AgIn2PSe2 in No. 119 by r2SCAN+rVV10 => average phonon frequency 150 cm⁻¹, equivalent Debye temperature for the first phonon frequency moment 288 K, largest frequency gap in the phonon band structure 90 cm⁻¹, ZPVE 28.0 meV per atom, specific isochoric heat capacity cv at T = 298 K 0.268 kJ/(kg K)